{"compound": "monoclinic ordered TiSi0.5Ge0.5", "space_group": "C2/m, monoclinic", "system": "-1.2% biaxial strain in the (001) plane", "method": "PET-MAD-S 1.6 (machine-learned potential)", "strain energy [meV per atom]": 1.727, "mean in-plane normal stress in the tension-positive convention [GPa]": -2.097}
{"compound": "Cu2GaInSe4", "space_group": "I-4", "system": "+1.2% biaxial strain in the (001) plane", "method": "PBEsol", "strain energy [meV per atom]": 1.412, "mean in-plane normal stress in the tension-positive convention [GPa]": 0.832}
{"compound": "monoclinic MgCdZn2Si2O8", "space_group": "C2, monoclinic", "system": "-0.5% biaxial strain in the (010) plane", "method": "MACE-MPA-0 (machine-learned potential)", "strain energy [meV per atom]": 0.175, "mean in-plane normal stress in the tension-positive convention [GPa]": -0.454}
{"compound": "rhombohedral ordered CoGe0.25Si0.75", "space_group": "R3, rhombohedral", "system": "+1% uniaxial strain along [11-20]", "method": "GFN1-xTB (tight binding)", "strain energy [meV per atom]": 0.705, "applied uniaxial stress (σ > 0 for tension) [GPa]": 1.906}
{"compound": "Bi2O2Se", "space_group": "I4/mmm", "system": "+3.6% biaxial strain in the (110) plane, other dimensions held", "method": "PBEsol", "strain energy [meV per atom]": 25.50, "mean in-plane normal stress in the tension-positive convention [GPa]": 5.921}
{"compound": "Ti4HfCN4", "space_group": "R3m", "system": "-0.75% biaxial strain in the (0001) plane", "method": "PET-OMAD-S (machine-learned potential)", "strain energy [meV per atom]": 1.533, "mean in-plane normal stress in the tension-positive convention [GPa]": -3.386}
{"compound": "orthorhombic tridymite (SiO2)", "space_group": "C222_1, orthorhombic", "system": "-2% biaxial strain in the (001) plane", "method": "PBE", "strain energy [meV per atom]": 2.984, "mean in-plane normal stress in the tension-positive convention [GPa]": -1.362}
{"compound": "Si4GeC3", "space_group": "Cm", "system": "+1.5% uniaxial strain along [010], other dimensions held", "method": "MACE-MPA-0 (machine-learned potential)", "strain energy [meV per atom]": 2.240, "applied uniaxial stress (σ > 0 for tension) [GPa]": 3.653}
{"compound": "monoclinic intermetallic TiMo7", "space_group": "C2/m, monoclinic", "system": "-2% uniaxial strain along [001]", "method": "EAM (force field)", "strain energy [meV per atom]": 5.844, "applied uniaxial stress (σ > 0 for tension) [GPa]": -6.112}
{"compound": "NiAl2O4", "space_group": "Fd-3m", "system": "+0.75% uniaxial strain along [110]", "method": "rigid-ion Morse (force field)", "strain energy [meV per atom]": 0.371, "applied uniaxial stress (σ > 0 for tension) [GPa]": 1.684}
{"compound": "tetragonal intermetallic Mn3Fe3Ni4", "space_group": "P4/mmm, tetragonal", "system": "+2.4% uniaxial strain along [110]", "method": "MEAM (force field)", "strain energy [meV per atom]": 1.679, "applied uniaxial stress (σ > 0 for tension) [GPa]": 1.992}
{"compound": "monoclinic hafnium zirconium titanium nitride Hf2ZrTi3N6", "space_group": "Cm, monoclinic", "system": "+2% biaxial strain in the (001) plane, other dimensions held", "method": "MACE-MPA-0 (machine-learned potential)", "strain energy [meV per atom]": 15.51, "mean in-plane normal stress in the tension-positive convention [GPa]": 10.98}